Task: estimate the GGA-PBEsol result for SrLa$_{3}$Ag$_{2}$Zn$_{2}$ in Cm, no. 8.
Answer: ρ 6.586 g/cm3, mean nearest-neighbour distance 3.002 Å, unit cell dimension a 7.728 Å, b 9.468 Å, unit cell dimension c 6.306 Å and β (conventional cell) 111.6 degrees

Q: What does GGA-PBEsol give for Fe$_{6}$Co$_{2}$PdPtNi$_{2}$ in Cm, no. 8?
A: The ρ is 10.37 g/cm3, the mean nearest-neighbour distance is 2.484 Å, the unit cell dimension a is 7.262 Å, the b is 7.139 Å, the unit cell dimension c is 5.683 Å and the β (conventional cell) is 108.6 degrees.

Q: What does r²SCAN give for TiRu$_{4}$Si$_{2}$Ge in Pmmm, no. 47?
A: The ρ is 9.141 g/cm3, the mean nearest-neighbour distance is 2.564 Å, the unit cell dimension a is 2.999 Å, the b is 4.184 Å, the unit cell dimension c is 8.409 Å and the average nearest-neighbor distance around Si (CN = 8) is 2.579 Å.

Task: estimate the r²SCAN result for HfZrW$_{2}$Ag$_{2}$ in Imma, no. 74.
Answer: ρ 13.07 g/cm3, mean nearest-neighbour distance 2.822 Å, unit cell dimension a 4.676 Å, b 4.677 Å, unit cell dimension c 19.82 Å and average nearest-neighbor distance around Hf (CN = 14) 3.065 Å

Task: estimate the r²SCAN result for Hf$_{2}$ZrNi$_{4}$Ge$_{2}$Si$_{2}$ in Imm2, no. 44.
Answer: ρ 9.316 g/cm3, mean nearest-neighbour distance 2.459 Å, unit cell dimension a 3.856 Å, b 6.403 Å, unit cell dimension c 12.77 Å and average nearest-neighbor distance around Zr (CN = 6) 2.789 Å

Task: estimate the r²SCAN result for CaZrNbVO$_{8}$ in I$\bar{4}$m2, no. 119.
Answer: ρ 4.200 g/cm3, mean nearest-neighbour distance 1.852 Å, unit cell dimension a 7.093 Å, unit cell dimension c 6.336 Å, average nearest-neighbor distance around V (CN = 4) 1.712 Å and average nearest-neighbor distance around Nb (CN = 4) 1.841 Å

Task: estimate the r2SCAN+D3(BJ) result for Mo$_{3}$WReS$_{9}$Te in Cm, no. 8.
Answer: ρ 6.314 g/cm3, mean nearest-neighbour distance 2.412 Å, unit cell dimension a 18.05 Å, b 3.227 Å, unit cell dimension c 9.729 Å and β (conventional cell) 94.74 degrees

Q: What does HSE give for Al2B4AsP3Sb2 in Cm?
A: The ρ is 4.138 g/cm3, the mean nearest-neighbour distance is 2.122 Å, the unit cell dimension a is 19.07 Å, the b is 3.616 Å, the unit cell dimension c is 6.266 Å and the β (conventional cell) is 109.2 degrees.